We ran HSE06-D3(BJ)//r²SCAN+rVV10 on the etch step (*Si)3SiBr + HCl(g) → (*Si)2SiBrCl + *SiH (HCl breaking the Si-Si back bond) on Si(111) surface with each topmost Si atom bonded to one Br atom (1.15 nm² surface cell) (remark: not checked against measurements) and found that its adsorption energy of the pre-reaction complex (negative if exothermic) is -0.19 eV and its product energy relative to the separated reactants is 1.93 eV.
When one B atom on free-standing monolayer 1H-MoS2 with two S vacancies, one in each face and as close as they can be (where it lands) is calculated with RPBE-D3(0) on r²SCAN+rVV10 geometries, the total spin magnetic moment is 1 μB.
When an O atom (bonded to 3 In and 1 Zn; to 2 In and 2 Zn without the defect; 2.66 Å from the defect) at an O vacancy (charge +2; the missing O was bonded to 3 In; nearest metals In at 2.0 Å, In at 2.0 Å, In at 2.2 Å, In at 3.4 Å and In at 3.4 Å) in amorphous In-Zn-O with In:Zn = 2:1 is calculated with LAK on r²SCAN geometries (remark: such values missed their lab check; a learned potential made the glass), the ¹⁷O QCC (C_Q) is -3.01 MHz.
We ran optB88-vdW//rev-vdW-DF2 on SiH₂Cl₂(ads) on Si-terminated t-WSi₂(112) (O precoverage = 12.9 nm⁻²) (surface cell area 1.24 nm²) (remark: the same calculation in rev-vdW-DF2 missed its lab check on clean surfaces; the surface itself rearranges; may include a further rebuilding of the surface) and found that its E_ads (negative if bound) is -0.65 eV and its ΔE_ads relative to the clean surface (positive = weaker adsorption) is -0.19 eV.
We ran LAK on r²SCAN geometries on a Zn atom (neighbours O at 1.92, 1.94 and 1.98 Å; H at 1.79 Å; nearest metal Ga at 2.89 Å; 1.79 Å from the defect) at an O vacancy holding one H (charge -1; as H on metal; the missing O was bonded to 1 In, 1 Ga and 1 Zn; nearest metals Ga at 1.5 Å, In at 1.8 Å, Zn at 2.3 Å, In at 3.4 Å and Ga at 3.6 Å) in amorphous InGaZnO_x (In/Ga/Zn molar ratio 1/4/1) (remark: such values missed their lab check; a learned potential made the glass; metals trap two of the electrons, and in HSE06 such forms are almost never as stable as charge +1) and found that its ⁶⁷Zn quadrupole coupling constant (C_Q) is 33.8 MHz and its quadrupole asymmetry parameter η is 0.26.
We ran rev-vdW-DF2 on an ordered monolayer of the amine C8H19N (R-NH2 → RNH2*, R = octyl) on bare Rh(111) (4.6 molecules per nm², 2 per cell) and found that its number of gauche defects in the chains is 0 per cell, its average number of bonds to the surface is 1 per molecule and its mean bonding distance between nitrogen in the molecule and rhodium in the surface is 2.17 Å.
We ran LAK on r²SCAN geometries on a Zn atom (bonded to 4 O; 2.51 Å from the defect) at an O vacancy holding two H (charge +2; as one H on metal and a hydroxyl; the missing O was bonded to 2 In and 2 Zn; nearest metals In at 2.1 Å, In at 2.2 Å, Zn at 2.6 Å, Zn at 3.1 Å and Zn at 3.2 Å) in amorphous InGaZnO_x (In/Ga/Zn molar ratio 2/1/3) (remark: such values missed their lab check; a learned potential made the glass) and found that its ⁶⁷Zn quadrupole coupling constant (C_Q) is 23.5 MHz.
We ran HISS on germanium-site phosphorus neighboring the silicon vacancy (PGe–VSi) in zinc-blende SiGe (chemically ordered alloy, total spin moment of 2 μ_B in the -1 charge state and 1 μ_B in the -2 charge state) (remark: the spin is unsure; such barriers missed their lab check, and real ones can be far lower) and found that its electron capture barrier from Marcus theory (initial charge state -1) is 0.00 eV and its Marcus hole-capture barrier, q = -2 is 1.33 eV.